Calculated properties

r²SCAN gives a Sb–S defect pair (Sb(Si)–S(Si)) in diamond cubic Si (spin magnetic moments of 0 and 1 μB in charge states +1 and 0, respectively) (remark: it has rearranged away from the named sites; depends on the cell's size; such barriers missed their lab check, and real ones can be far lower) a ΔE_b for e⁻ capture (Marcus), initial charge state +1 of 0.01 eV.
DD-r2SCAN predicts that a vacancy–S defect pair (V(As)–S(As)) in cubic GaAs (spin magnetic moments of 0 and 1 μB in charge states +2 and +1, respectively) (remark: one charge is never the lowest (negative U); the pair isn't bound at some charges; the carrier changes its orbital on the way; one vibration describes it poorly; such barriers missed their lab check, and real ones can be far lower) has a ΔE_b for e⁻ capture (Marcus), initial charge state +2 of 0.03 eV, a classical thermal barrier for hole capture from the 1D configuration-coordinate model, starting charge state +1 of 0.01 eV and a Marcus barrier height for hole trapping at the defect with charge +1 of 0.00 eV.
r²SCAN gives a H–vacancy defect pair (H(i)–V(C)) in cubic diamond (C) (spin magnetic moments of 2 and 1 μB in charge states -1 and -2, respectively) (remark: the carrier changes its orbital on the way; such barriers missed their lab check, and real ones can be far lower) a ΔE_b for e⁻ capture (Marcus), initial charge state -1 of 0.24 eV.
r²SCAN gives a H–vacancy defect pair (H(i)–V(O)) in monoclinic HfO2 [P2_1/c, monoclinic] (O site with 3 Hf ligands, mean bond length 2.08 Å, net spin moment 0 μB when the charge is +3 and 1 μB when it is +2) (remark: one charge is never the lowest (negative U); the pair isn't bound at some charges; such barriers missed their lab check, and real ones can be far lower) a ΔE_b for e⁻ capture (Marcus), initial charge state +3 of 0.09 eV.